Computed values

| Compound | Case | Theory | Remark | Radial distance R of the 3 nearest B atoms from Ta [Å] | Stretching force constant between tantalum and each of its 3 nearest boron atoms [eV/Å²] | Ta–B distance (4th nearest B atom) [Å] | Ta–B stretching force constant for the 4th nearest B atom [eV/Å²] | Radial distance R of the 3 nearest P atoms from Ta [Å] | Stretching force constant between tantalum and each of its 3 nearest phosphorus atoms [eV/Å²] |
|---|---|---|---|---|---|---|---|---|---|
| zinc-blende boron monophosphide | Ta_{i} defect, q = +1 | HSE06 | from a small supercell, whose images affect the defect strongly | 2.11 | 13.7 | 2.21 | 14.4 | 2.40 | 10.8 |